Simulation summary

At the DFT-PBEsol level, the (100) surface of Mn2Sb in P4/nmm (5.8 Å film) (remark: not the ground state) shows a magnetic moment of 1.8 μ_B/atom.